Computed values

- OH-terminated amorphous SiO2 (4.1 OH nm⁻²), band of the bend of OH bonded to Si (the highest in wavenumber of 4 such; one mode per cell), 1.5 nm² per periodic cell: DFT (PBEsol) (remark: not checked against measurements; one small patch, and a learned potential made the glass) infrared intensity (per cell, field normal to the surface) 23 km/mol
- H-covered Si(110), band of the bend of SiH bonded to Ge and two Si (2 modes per cell) at the reacting site before the step H* + H* → H2(g) (at two bonded surface atoms (Ge-H and Ge-H)), 1.3 nm² cell: DFT (PBEsol) (remark: not checked against measurements) infrared intensity (per cell, field normal to the surface) 0.7 km/mol
- NH2/NH-terminated β-Si3N4(0001) (6.0 NH2 nm⁻², 6.0 NH nm⁻²), band of the bend of NH bonded to two Si (the 2nd highest in wavenumber of 4 such; one mode per cell) at the reacting site before the step N-HfCl3* + NH3 → N-HfCl2(NH2)* + HCl (earlier: HfCl4 binds at N-H and loses Cl as HCl), 1.5 nm² per periodic cell: rev-vdW-DF2 (remark: not checked against measurements) infrared intensity (per cell, field normal to the surface) 4.4 km/mol